Calculated properties

transition state of the gas-phase reaction MoO2Br2 + Si(OH)3(Si(OH)3) → MoO2(Si(OH)3)Br + SiBr(OH)3, singlet path; second reactant: a molecular model of an oxygen vacancy, which is an Si-Si bond; surface modeled: silica by ωB97X-V (remark: another of the model's groups binds in the highest saddle, which may lie too low) → length of the Mo-Br bond being cleaved 2.74 angstrom, Mo-Br Mayer bond order (breaking bond) 0.61, d(Si–Si) of the breaking bond 2.84 angstrom, Mayer BO (Si-Si, breaking) 0.28, Mo-Si distance (forming bond) 2.66 angstrom, Mayer bond order of the forming Mo-Si bond 0.53
the reactant complex of the gas-phase protolysis MoBr4 + H2O2 → Mo(OOH)Br3 + HBr, triplet by ωB97X-D3(BJ) → r(Mo–Br) of the scissile bond 2.40 angstrom, Mayer bond order of the Mo–Br bond broken in the reaction 1.04, r(H–O) of the scissile bond 0.98 angstrom, Mayer bond order of the H–O bond broken in the reaction 0.94, Mo–O distance (bond formed in the reaction) 2.31 angstrom, MBO(Mo–O) for the bond formed during the reaction 0.31